Ca6Ag2Au intermetallic [Immm] by r²SCAN -> density of states at the Fermi level 0.81 per eV per atom
LiAmO2 [Pnma] by r²SCAN -> density of states at the Fermi level 0.27 per eV per atom
Mg2AgAl intermetallic [Pmmm] by r²SCAN -> density of states at the Fermi level 0.31 per eV per atom
TiVZn6 intermetallic [P-6m2] by r²SCAN -> density of states at the Fermi level 0.48 per eV per atom
Sc8CoZn2 [C2/m] by r²SCAN -> density of states at the Fermi level 0.56 per eV per atom
lanthanum palladium phosphide (LaPd4P2) [P4_2/mnm] by r²SCAN -> density of states at the Fermi level 0.81 per eV per atom
Hf3Ti3Sn intermetallic [P6_3/m] by r²SCAN -> density of states at the Fermi level 0.79 per eV per atom
MgWIr2 intermetallic [P4/mmm] by r²SCAN -> density of states at the Fermi level 0.45 per eV per atom
LaMg2Al intermetallic [F-43m] by r²SCAN -> density of states at the Fermi level 0.27 per eV per atom
La5YMg6 intermetallic [Cmmm] by r²SCAN -> density of states at the Fermi level 1.00 per eV per atom
La3RhSn intermetallic [Pnma] by r²SCAN -> density of states at the Fermi level 0.74 per eV per atom
BaSr2Ag2Sn2 [R-3m] by r²SCAN -> density of states at the Fermi level 0.11 per eV per atom
magnesium rhodium zinc phosphide (Mg2Rh5ZnP2) [P4/mbm] by r²SCAN -> density of states at the Fermi level 0.26 per eV per atom
yttrium niobium manganese silicide (Y2NbMnSi2) [P-4m2] by r²SCAN -> density of states at the Fermi level 0.46 per eV per atom
MgPdCuAu intermetallic [Pmmm] by r²SCAN -> density of states at the Fermi level 0.19 per eV per atom
La4Pd3Al intermetallic [Pmm2] by r²SCAN -> density of states at the Fermi level 0.77 per eV per atom
YCo2Al3 intermetallic [Imma] by r²SCAN -> density of states at the Fermi level 0.51 per eV per atom
Ti6Ga2C [Fm-3m] by r²SCAN -> density of states at the Fermi level 0.92 per eV per atom
LaYSeS [R3m] by r²SCAN -> density of states at the Fermi level 0.40 per eV per atom
Ni3PdPt3 [R-3] by r²SCAN -> density of states at the Fermi level 0.98 per eV per atom
La6ZnSb15 [Imm2] by r2SCAN+rVV10 -> density of states at the Fermi level 0.27 per eV per atom
ScBe5 [P6/mmm] by r²SCAN -> density of states at the Fermi level 0.24 per eV per atom
hafnium arsenide (Hf2As) [Pnma] by r²SCAN -> density of states at the Fermi level 0.50 per eV per atom
La7RuPt4 intermetallic [Cm] by r²SCAN -> density of states at the Fermi level 0.69 per eV per atom
NbFe2Ru intermetallic [F-43m] by r²SCAN -> density of states at the Fermi level 0.36 per eV per atom
vanadium manganese antimonide (VMnSb) [F-43m] by r²SCAN -> density of states at the Fermi level 0.43 per eV per atom
V6CrAl2 intermetallic [P-3m1] by r²SCAN -> density of states at the Fermi level 0.84 per eV per atom
Ba2Au2Al6Ge3 [I4mm] by r²SCAN -> density of states at the Fermi level 0.22 per eV per atom
strontium calcium lanthanum sulfide (Sr2CaLaS4) [P2/m] by r2SCAN+rVV10 -> density of states at the Fermi level 0.25 per eV per atom
palladium bismuth telluride (Pd8Bi3Te) [Cm] by r²SCAN -> density of states at the Fermi level 0.50 per eV per atom
SrNi2Al9 [P6/mmm] by r²SCAN -> density of states at the Fermi level 0.30 per eV per atom
AgSn4 [P4/nbm] by r²SCAN -> density of states at the Fermi level 0.49 per eV per atom